{"compound": "pair of neutral He and W atoms in vacuum", "system": "lowest electronic state found, spin-unrestricted", "method": "scalar-relativistic r²SCAN", "mean-square total spin ⟨S²⟩ at a distance of 1.4 Å": 6.08, "mean-square total spin ⟨S²⟩ at a distance of 1.5 Å": 6.11, "mean-square total spin ⟨S²⟩ at a distance of 1.6 Å": 12, "mean-square total spin ⟨S²⟩ at a distance of 1.8 Å": 12, "mean-square total spin ⟨S²⟩ at a distance of 2 Å": 12, "mean-square total spin ⟨S²⟩ at a distance of 2.2 Å": 12}